Computed values

| Formula | Symmetry | Case | Functional | Remark | Result |
|---|---|---|---|---|---|
| Ga2Ni2PtIrTi2 | #115 | lattice fixed to that of Ti2IrPtNi2Al2 | SOGGA | - | DOS within ~0.2 eV of E_F 0.824 states/eV per atom |
| CoPtNi2Si5 | Imm2 | - | N12 | - | DOS within ~0.2 eV of E_F 0.386 states/eV per atom |
| BiZr2Sb3 | #42 | - | HSE06 | - | DOS within ~0.2 eV of E_F 0.131 states/eV per atom |
| ordered Zr0.5Ti0.5Se2 | #10 | - | LDA | - | DOS within ~0.2 eV of E_F 0.219 states/eV per atom |
| AlCuCoRu | #99 | +1.5% shear deformation between [001] and [110] | PBEsol+SOC | - | DOS within ~0.2 eV of E_F 1.177 states/eV per atom; largest local spin magnetic moment μ_spin 1.021 μB; maximum absolute m_orb over all atomic sites 0.066 μB |
| Nb2TiSi3Ge3 | #5 | - | r²SCAN | - | DOS within ~0.2 eV of E_F 0.254 states/eV per atom |
| In3GaAs3Bi | #123 | - | WC | - | DOS within ~0.2 eV of E_F 0.529 states/eV per atom |
| AlMoV2 | #131 | -1.5% uniaxial strain parallel to [110] | PBEsol | - | DOS within ~0.2 eV of E_F 1.318 states/eV per atom; strain energy per atom 0.878 meV/atom; longitudinal stress in uniaxial tension (+) or compression (−) -2.030 GPa |
| hcp Mg | - | (0001)-plane biaxial strain: +3%, cell clamped out of plane | LDA | doubtful | DOS within ~0.2 eV of E_F 0.397 states/eV per atom; strain energy per atom 10.84 meV/atom |
| Zr3Sn | P63/mmc | - | PBEsol | - | DOS within ~0.2 eV of E_F 0.842 states/eV per atom |
| SnAu | #166 | - | LDA | - | DOS within ~0.2 eV of E_F 0.426 states/eV per atom; mean carrier speed at the Fermi energy 13.37 10⁵ m/s |
| MgCu2Zn3Si2 | P3m1 | - | LDA | - | DOS within ~0.2 eV of E_F 0.282 states/eV per atom |